MS0 run on tetragonal Ag₂Cu₃ (I4/mmm), (101) surface, 8.2-Å-thick slab finished: density of states within about 0.2 eV of the Fermi level = 0.347 states/eV per atom
PET-OMat-S (machine-learned potential) run on triclinic InSnSe₃ (P-1), (001) surface, 7.2-Å-thick slab finished: surface energy = 0.12 J/m2
r2SCAN run on monoclinic SrSiAs₂O₈ (C2/m), (100) surface, 11.8-Å-thick slab finished: mean distance to the nearest neighbour = 1.759 Å, distance between the film's outermost nuclei = 11.16 Å, shortest distance between two atoms = 1.651 Å
PBEsol+DMFT run on HfTiMn4 (F-43m), neutral Mn-on-Hf antisite, 24-atom cell finished: largest lasting moment of a d shell in the paramagnet = 3.262 μB, largest instantaneous moment of a d shell = 3.498 μB
r2SCAN run on B2 VRu (Pm-3m), Bi_Ru, on 1 of 16 sublattice sites finished: substitution energy = 3.40 eV
r2SCAN run on tetragonal Hf₅Se₄ (I4/m) finished: lattice constant a = 10.41 Å, lattice constant c = 3.516 Å, density = 10.53 g/cm³, mean distance to the nearest neighbour = 2.754 Å, shortest distance between two atoms = 2.736 Å
LDA run on trigonal Rb₂NaRhCl₆ (P-3m1), (10-10) surface, 18.0-Å-thick slab finished: electron affinity = 3.69 eV
HSE06 run on monoclinic KCl₂ (C2/m), (001) surface, 8.8-Å-thick slab finished: ionization potential = 7.96 eV
PBEsol run on Pt₆Ni₂Al, slab cut parallel to the (001) plane, slab thickness of about 8 Å, surface indexed in the ordered cell finished: work function = 5.35 eV
vdW-DF run on ScTi3 (Pmmn), neutral Ti vacancy (site 1 of 2), 32-atom cell, Ti-rich (remark: doubtful: it includes the strain energy of another functional's geometry) finished: formation energy = 2.03 eV
r2SCAN run on In3Al2P4As (C2), (100) surface, 18.2 Å film finished: mean distance to the nearest neighbour = 2.420 Å, distance between the film's outermost nuclei = 17.33 Å, shortest distance between two atoms = 2.227 Å
PBEsol run on tetragonal CaIn₂Ga₂ (I4/mmm), neutral V_In, cell size N_atoms = 25 finished: density of states within about 0.4 eV of the Fermi level = 0.367 states/eV per atom
SCAN+rVV10 run on orthorhombic strontium tin oxide (SrSnO₃) (C222₁), neutral Oᵢ, 40-site supercell, all Δμ = 0 relative to the elemental phases (remark: doubtful: it includes the strain energy of another functional's geometry) finished: formation energy = 0.02 eV
r2SCAN+D3(BJ) run on monoclinic RhTeBr (C2/m), ultrathin sheet, 3 ML finished: calculated band gap = 0.92 eV
rVV10 run on TiTe2 (P63mc), sheet, 2 layers finished: cleavage energy = 0.46 J/m2
GAM run on SrCa2Cu3O6 (C2/m) finished: density of states within about 0.4 eV of the Fermi level = 0.263 states/eV per atom, energy of mixing from SrCuO2 and CaCuO2 in the P4/mmm structure = 7.801 meV/atom
r2SCAN run on D019 Ti₃In (P6₃/mmc), Pb_In, on 1 of 6 sublattice sites finished: substitution energy = 0.20 eV
HSE06 run on tetragonal Ti₂Pt₉In (P4/mmm), W_Ti, on 1 of 4 sublattice sites (remark: doubtful: it includes the strain energy of another functional's geometry) finished: substitution energy = 3.13 eV
N12 run on SnZn2HgS4 (P-42m) (remark: doubtful: the cell and its end members may not have kept one structure) finished: energy of mixing from SnHg3S4 and SnZn3S4 in the P-43m structure = -4.374 meV/atom
r2SCAN-L run on TiAg, slab cut parallel to the (101) plane, around 14 Å in thickness finished: work function = 4.06 eV
HSE06@PBE run on Na4HgP2 (R-3m), (11-20) surface, 7.5 Å film finished: calculated smallest direct gap = 1.122 eV
r2SCAN run on Ba3Zn4Ge2 (C2/m), (110) surface, 8.2 Å film finished: density of states within about 0.2 eV of the Fermi level = 0.592 states/eV per atom
LAK run on monoclinic dialuminum tritelluride (Al₂Te₃) (Cc), (010) surface, 6.3-Å-thick slab finished: electron affinity = 3.94 eV
r2SCAN run on D022 TaPd3 (I4/mmm), Rh substituting for Ta, 1 in 9 finished: substitution energy = 1.83 eV
PBEsol run on zinc-blende boron monophosphide, (110) surface, 9.6-Å-thick slab finished: electron affinity = 5.18 eV
r2SCAN+D3(BJ) run on ZrTiS2Se2 (P2/m) finished: formation energy = -1.55 eV/atom
r2SCAN run on Ag₂CrO₂, slab cut parallel to the (10-10) plane, approx. thickness 10 Å, Au instead of the outermost Ag (remark: doubtful) finished: work function = 5.04 eV
HSE06 run on PdAl, slab cut parallel to the (110) plane, around 10 Å in thickness finished: work function = 4.58 eV
WC run on hexagonal HfMoAs (P-62m), (10-10) surface, 18.3-Å-thick slab finished: density of states within about 0.2 eV of the Fermi level = 0.535 states/eV per atom
r2SCAN run on triclinic Ba₂ZnSi₂SO₆ (P1), far configuration finished: calculated widest gap near the Fermi level = 4.225 eV, calculated gap between filled and empty levels = 4.225 eV
HSE12 run on orthorhombic thallous triiodide (TlI₃) (Pnma), (001) surface, 19.1-Å-thick slab finished: electron affinity = 4.03 eV
rVV10 run on rhombohedral germanium(II) telluride (GeTe) (R-3m), ultrathin sheet, 2 ML finished: ionization potential = 4.49 eV